compound; case; method; shortest Ta–Al bond length, q = +2 [Å]; shortest Ta–Al bond length, q = +1 [Å]
B3 aluminum phosphide; interstitial tantalum (Ta_{i}); HSE06 hybrid DFT; 2.61; 2.53